phonons alone in r²SCAN, at 300 K predicts that Pt4AlSi (P4/mmm) has a mean free path of electrons at 300 K in r2SCAN of 71.4 nm.